Computed values

When Li/Si co-substituted wurtzite AlN with cation-site fractions of 4.17% Li and 8.33% Si (0 GPa, Al₄₂Si₄Li₂N₄₈ quasirandom supercell, single configuration) is calculated with DFT-PBEsol (remark: not checked against measurements), the a-axis lattice constant is 3.104 Å and the c-axis lattice parameter is 4.964 Å. When pseudomorphic silver on a single layer of MoS₂ (θ = 1 ML) is calculated with r2SCAN+rVV10, the Φ is 5.06 eV, the minimum interatomic distance between the first monolayer and substrate S is 2.71 Å, the atoms-in-molecules (AIM) charge per atom of the first layer is 0.06 e, the unsigned Hirshfeld spin moment per atom in the outermost layer is 0.00 μ_B and the top-layer d-band center, ε_d − E_F is -3.66 eV. We ran rev-vdW-DF2 on CCC on the Si-terminated (110) surface of Mo₅Si₃ and found that its net adsorbate charge (Bader partitioning of the electron density) is -2.12 e, its Δφ on adsorption at 1.01 nm² per adsorbate is 0.03 eV and its highest-frequency harmonic mode of the adsorbate is 1712 cm-1. We ran r2SCAN + a Boltzmann size-effect model on Mg (I4/mmm) (averaged over orientations, single crystal with fully diffuse surfaces) (remark: in this method it relaxed into a higher symmetry; the lattice has imaginary phonons at 295 K in one or more functionals) and found that its thin-film resistivity at 295 K and 5 nm thickness is 10.3 μΩ·cm, its thin-film resistivity at 295 K and 10 nm thickness is 7.07 μΩ·cm, its thin-film resistivity at 295 K and 20 nm thickness is 5.24 μΩ·cm and its thin-film resistivity at 295 K and 50 nm thickness is 4.04 μΩ·cm. We ran DFT-r2SCAN on a Hf atom (bonded to 4 O at 2.04 to 2.27 Å and 1 N at 2.27 Å; 2.4 Å into the monoclinic HfO2(001) from the electrode's outer plane) in a stack of metal-insulator-metal stack (monoclinic HfO₂(001), TaN(001) electrodes) (remark: one small model of the interface; the stack has a lower, rebuilt form) and found that its ground-state QTAIM charge of Hf is 2.46 e and its number of electrons gained by the core-ionized atom in bands within ~1 eV of E_F is 0.51. We ran DFT-PBEsol on Pca2₁ ZrO₂ with 3.12% Ba on cation sites, compensated by vacancies on 1.56% of O sites ((001) film, -1% biaxial strain, Zr₃₁BaO₆₃ SQS cell, homogeneous polarization switching with polar and spacer layers interchanged) (remark: not checked against measurements) and found that its polarisation switching barrier is 56.0 meV per formula unit, its ΔE(reversed − initial), same dopant site occupancy is 31.1 meV per formula unit and its P_sp (half the switching charge along c) is 52.4 μC/cm2. When anion dissociation (IrCl(NH₂)⁻ → Ir(NH₂) + Cl⁻, gas phase) is calculated with ωB97M-V//ωB97X-D3(BJ) (remark: not checked against measurements), the dissociation energy at 0 K is 2.55 eV. We ran DFT-r2SCAN on an O atom (bonded to 4 Zn; 3.26 Å from the defect) at an O vacancy holding one H (charge +1; as H on metal; the missing O was bonded to 4 Zn; nearest metals Zn at 1.8 Å, Zn at 1.9 Å, Zn at 1.9 Å, Zn at 2.7 Å and Ga at 3.8 Å) in amorphous Ga-Zn oxide (Ga:Zn = 1:5) (remark: such values missed their lab check; a learned potential made the glass) and found that its ¹⁷O NMR quadrupolar coupling parameter C_Q is 5.14 MHz and its asymmetry parameter of the nuclear quadrupole interaction is 0.44. When interstitial H in a stack of monoclinic HfO₂(001) sandwiched between TiN(111) electrodes (sheet concentration of 6.3×10¹³ cm⁻² in monoclinic-phase HfO₂, located 8.2 Å from the electrode's outer atomic plane at interface 1) is calculated with DFT-r2SCAN (remark: one site in one model), the number of electrons transferred from the defect to the electrode (Bader) is -0.01, the d_min of the H atom (bond to Hf) is 1.94 Å and the Bader charge on H is -0.54 e. When interstitial F at the coincidence interface of Al3Sc(111) with Ti-terminated TiN(111) (one solute atom per 0.87 nm², matched at 1:4 surface cells, rotated by 0°, TiN strained by -3.4% and -3.4%) is calculated with RPBE (remark: not checked against measurements; an idealized interface, with no sites tried inside the TiN), the interstitial segregation energy from bulk Al₃Sc at the lowest-energy segregation site (negative if exothermic) is -0.44 eV. When the reaction SiMe3(OMe) → SiMe3* + OMe* (SiMe3(OMe) = methoxytrimethylsilane) on clean Mo(110) (surface cell area 1.12 nm², p = 10 Pa) is calculated with transition-state theory on r2SCAN+rVV10 (remark: this method missed its lab check on sticking probabilities), the log₁₀ of the Arrhenius prefactor for the surface reaction starting from the adsorbed state, in s⁻¹, at 250 °C is 10.8 and the decadic logarithm of the rate coefficient in s⁻¹ for reaction out of the adsorbed state at 250 °C is 7.4. We ran r2SCAN with semicore states on an O atom (bonded to 1 Ga and 2 Zn at 1.82 to 1.95 Å) in non-crystalline In–Ga–Zn oxide with [In]:[Ga]:[Zn] = 2:1:2 (melt-quench model no. 2, without defects) (remark: such values missed their lab check; a learned potential made the glass) and found that its ¹⁷O NMR quadrupolar coupling parameter C_Q is 4.90 MHz. We ran optB88-vdW//r2SCAN+rVV10 on tris(dimethylamino)(methyl)silane adsorbed on bare TiN(100) (1.16 nm² cell) (remark: not checked against measurements) and found that its adsorption energy of the intact molecule, negative when bound is -1.25 eV. We ran rev-vdW-DF2//r2SCAN+rVV10 on the reaction [S]* + Ta(NtBu)(NMe2)3 → NMe2* + [S]Ta(NtBu)(NMe2)2* (Ta(NtBu)(NMe2)3 = (tert-butylimido)tris(dimethylamido)tantalum) at a full inhibitor layer of butanethiol (bound by BuSH → C4H9* + S* + ½ H2; 2.7 per nm²) on clean W(110) (1.48 nm² surface unit cell) (remark: not checked against measurements; from a constrained structure, not a true saddle) and found that its transition-state energy referenced to the reactants at infinite separation is 1.37 eV and its ΔE‡ (from the adsorbed state) is 2.19 eV. We ran LAK ΔSCF on r2SCAN geometries on an O atom (neighbours In at 2.03 Å (which has 4 O), In at 2.08 Å (6 O), In at 2.09 Å (5 O); 2.72 Å from the defect) at an O vacancy holding one H (charge +1; as H on metal; the missing O was bonded to 4 In; nearest metals In at 2.0 Å, In at 2.1 Å, In at 2.4 Å, In at 2.4 Å and In at 3.7 Å) in In₂O₃ in the amorphous phase (remark: not checked against measurements; a learned potential made the glass; without the cell's charged background, about 0.2 eV higher per unit of positive charge) and found that its O 1s XPS binding energy shift vs. the mean over O atoms in the defect-free film is 0.14 eV. We ran HISS on H at an interstitial site neighboring Au at a substitutional site in Si (total magnetization (μB): 2 for q = 0, 1 for q = -1) (remark: the spin is unsure) and found that its generalised configuration coordinate offset ΔQ between the 0 and -1 charge states is 3.76 amu^½ Å and its maximum atomic displacement between charge states 0 and -1 is 0.76 Å.